[BEEF-vdW on rev-vdW-DF2 geometries] unmodified HfO₂(1̄11) in the monoclinic phase, ordered monolayer of the carboxylic acid C5H10O2 (R-COOH → RCOO* + H*, R = butyl, H* on a surface anion) (remark: not checked against measurements; a small difference, which magnifies errors): ΔE per added molecule (2.29 → 4.58 molecules/nm², ΔE < 0 favorable) = -1.2 eV
[r²SCAN+rVV10] clean Mo(110) surface, inhibitor layer of butylamine (bound by BuNH2 → C4H10N* + ½ H2), in-plane cell area 1.54 nm² (remark: this method missed its lab check on layers' densities and losses): reaction energy per newly adsorbed molecule as the surface density rises from 3.9 to 4.6 molecules/nm² = -1.55 eV, reaction energy per newly adsorbed molecule as the surface density rises from 4.6 to 5.2 molecules/nm² = -1.02 eV, reaction energy per newly adsorbed molecule as the surface density rises from 5.2 to 5.9 molecules/nm² = -1.31 eV, reaction energy per newly adsorbed molecule as the surface density rises from 5.9 to 6.5 molecules/nm² = 0.03 eV
[BEEF-vdW on rev-vdW-DF2 geometries] clean Cu₂O(111) surface, ordered monolayer of the thiol C12H23F3S (R-SH → RS* + H*, R = 12,12,12-trifluorododecyl, H* on a surface anion) (remark: not checked against measurements; a non-stoichiometric surface may be more stable; a small difference, which magnifies errors; at one density or more, includes a rearrangement of the surface): ΔE per added molecule (2.15 → 3.23 molecules/nm², ΔE < 0 favorable) = -2.5 eV
[r²SCAN+rVV10] amorphous SiO₂ with 4.1×10¹⁴ OH/cm², inhibitor layer of 1,2-ethanedithiol (bound by ethanedithiol → C2H5S2* + H*, opening a bond of the surface), in-plane cell area 1.45 nm² (remark: this method missed its lab check on layers' densities and losses; one patch of a glass that a learned potential made; sensitive to the site; the slab has a lower form; this layer may not form): reaction energy per newly adsorbed molecule as the surface density rises from 0 to 0.7 molecules/nm² = -1.30 eV, reaction energy per newly adsorbed molecule as the surface density rises from 0.7 to 1.4 molecules/nm² = -0.02 eV, reaction energy per newly adsorbed molecule as the surface density rises from 1.4 to 2.1 molecules/nm² = -0.28 eV, reaction energy per newly adsorbed molecule as the surface density rises from 2.1 to 2.8 molecules/nm² = -0.20 eV, reaction energy per newly adsorbed molecule as the surface density rises from 2.8 to 3.4 molecules/nm² = -0.36 eV, reaction energy per newly adsorbed molecule as the surface density rises from 3.4 to 4.1 molecules/nm² = 0.16 eV